HgMgSeTe in R3m was studied in PBE (remark: without LO-TO splitting), where its highest zone-center phonon equals 231 cm-1. Within PBE, HfTiO4 in I4_1/amd (cell parameters taken from HfSiO4) (remark: without LO-TO splitting) is found to have a highest zone-center phonon of 1036 cm-1. Ti2ZnSn in Pmmm (at 6 GPa) was studied in PET-OMat-S (machine-learned potential) (remark: without LO-TO splitting), where its highest zone-center phonon equals 271 cm-1. Na2PtO2 in Immm was studied in LDA (remark: without LO-TO splitting), where its highest zone-center phonon equals 566 cm-1. Within PBEsol, matlockite-type SrFCl (ε_biax = +1.2% in the (001) plane) (remark: without LO-TO splitting) is found to have a highest zone-center phonon of 306 cm-1. B2 LiAu was studied in PBE+D3 (remark: without LO-TO splitting), where its highest zone-center phonon equals 377 cm-1. Within MS2, rock-salt SrSe in Fm-3m (remark: without LO-TO splitting) is found to have a highest zone-center phonon of 137 cm-1. Experiment gives it a zone-centre TO phonon of 141 cm⁻¹. Within PBEsol, GeSi5N8 in I-4 (under 4 GPa pressure) (remark: without LO-TO splitting) is found to have a highest zone-center phonon of 955 cm-1. GeSSe in P3m1 was studied in PBE+D3(BJ) (remark: without LO-TO splitting), where its highest zone-center phonon equals 353 cm-1. NbMo in Pm-3m was studied in MACE-MPA-0 (machine-learned potential) (remark: without LO-TO splitting), where its highest zone-center phonon equals 226 cm-1. Within PBEsol, BAlAsSb in Pmm2 (remark: without LO-TO splitting) is found to have a highest zone-center phonon of 555 cm-1. Within PET-OMat-S (machine-learned potential), NbTaMo2 in Fm-3m (on the lattice of NbWMo2) (remark: without LO-TO splitting) is found to have a highest zone-center phonon of 254 cm-1. Within PBE+D3(BJ), alpha-SnO in P4/nmm (remark: without LO-TO splitting) is found to have a highest zone-center phonon of 451 cm-1. Within PBE, SrCaSTe in R3m (remark: without LO-TO splitting) is found to have a highest zone-center phonon of 210 cm-1. Ba2ZrPbO6 in P4/mmm was studied in SevenNet-0 (machine-learned potential) (remark: without LO-TO splitting), where its highest zone-center phonon equals 643 cm-1. TaNbC2 in R-3m (ε_biax = -3% in the (0001) plane) was studied in PET-MAD-S 1.6 (machine-learned potential) (remark: without LO-TO splitting), where its highest zone-center phonon equals 649 cm-1. Within PET-MAD-S 1.6+D3(BJ) (machine-learned potential), In4Se3S in P3m1 (remark: without LO-TO splitting) is found to have a highest zone-center phonon of 274 cm-1. YSc2N3 in Immm (uniaxially strained by -0.5% along [100]) was studied in SevenNet-l3i5 (machine-learned potential) (remark: without LO-TO splitting), where its highest zone-center phonon equals 559 cm-1. Within PBE, a 2D slab of MoS2 (strained +1.2% along both in-plane axes) (remark: without LO-TO splitting) is found to have a highest zone-center phonon of 453 cm-1. Within SevenNet-l3i5 (machine-learned potential), Pd3PtGe2V2 in Pm (remark: without LO-TO splitting) is found to have a highest zone-center phonon of 228 cm-1. CrIr3 in Pm-3m was studied in PBE (remark: without LO-TO splitting), where its highest zone-center phonon equals 179 cm-1. Within PET-OMat-S (machine-learned potential), Pt3Hg3In2 in Pm (remark: without LO-TO splitting) is found to have a highest zone-center phonon of 184 cm-1. Within SevenNet-l3i5 (machine-learned potential), ScCuOTe in Pmm2 (biaxially strained by +3% in the (001) plane, cell otherwise fixed) (remark: without LO-TO splitting) is found to have a highest zone-center phonon of 250 cm-1. Within PBEsol, SrGa2 in P6/mmm (uniaxially strained by +0.8% along [1-100]) (remark: without LO-TO splitting) is found to have a highest zone-center phonon of 224 cm-1.